{"compound": "SiO2(101) (α-cristobalite, OSiMe3: 2.4 nm⁻², OH: 2.4 nm⁻²)", "system": "C atom (bonded to 2 H, C and Al; C-C 1.53 Å, C-Al 1.97 Å; one of 2 alike) of intact adsorbed AlEt3, surface concentration Γ = 0.61 nm⁻²", "method": "PBEsol ΔSCF on r2SCAN+rVV10 geometries", "remark": "its lab check passed, but had no case like this; one of several forms of this termination", "C 1s XPS binding energy referred to the vacuum level of the surface before adsorption and calibrated to a single measured peak [eV]": 287.62}